First-principles data

- Al2NAs (P3m1, no. 156): PBEsol volume 15.9 Å³ per atom
- Ge2Bi2Te5 (Cm, no. 8): PBE shortest distance from Bi to its first shell of neighbours 2.962 Å, longest distance from Bi to its first shell of neighbours 3.406 Å
- PbSi2CGe2 (Cm, no. 8): RPBE theoretical band gap 0.00 eV
- CuNb (Cmcm, no. 63): AM05 volume 14.4 Å³ per atom
- BaSrHf2O6 (P4/mmm, no. 123): LDA volume 13.7 Å³ per atom
- WP2 (C2/m): WC density of states within about 0.2 eV of the Fermi level 0.294 states/eV per atom
- LaLuS3 (P2_1/m, no. 11): MACE-MPA-0+D3(BJ) (machine-learned potential) volume 24.7 Å³ per atom
- W3S5Se, two-dimensional crystal, +0.75% uniaxial strain along the shortest lattice vector: PBEsol (remark: doubtful) ionization potential 5.50 eV